Calculated properties

| crystal | space group | theory | computed least direct gap [eV] |
|---|---|---|---|
| Al₂CS | R3̄m, rhombohedral | HSE06 hybrid DFT | 2.96 |
| Al(SeH)Se | Pm, monoclinic | HSE06 hybrid DFT | 4.17 |
| Ca₂V₃O₈ | C2/m, monoclinic | r2SCAN+U+rVV10 | 1.16 |
| KMgPO₄·H₂O | Pmn2₁, orthorhombic | HSE06 hybrid DFT | 7.11 |